First-principles data

* La1 P1 S1 (space group Pnma): HSE06 + SOC undoped thermopower S at 600 K with relaxation time inversely proportional to the DOS -619 uV/K, undoped thermopower S at 900 K with relaxation time inversely proportional to the DOS -419 uV/K
* Cd1 Ge1 Te4 Tl2 (space group I-42m): HSE06 + SOC undoped thermopower S at 300 K with relaxation time inversely proportional to the DOS 49 uV/K, undoped thermopower S at 600 K with relaxation time inversely proportional to the DOS 125 uV/K, undoped thermopower S at 900 K with relaxation time inversely proportional to the DOS 101 uV/K